Calculated properties

With BEEF-vdW, we obtain for Hg4Zn3Se2Te5 (space group R3m) (+3% shear strain between [1-100] and [0001]) an energy difference ΔE with respect to the unstrained lattice of 1.168 meV per atom and a shear stress τ of 0.383 GPa. Calculations on Cd2Pb3S3Se2 (space group R-3m, no. 166) with r²SCAN yield a strong-absorption onset (α = 10 μm⁻¹) of 2.019 eV, a reflectance (589 nm) of 43.42 %, an index of refraction at 589 nm of 4.745, an optical constant k at λ = 589 nm of 0.734, an index of refraction at 193 nm of 1.088 and an optical constant k at λ = 193 nm of 1.678.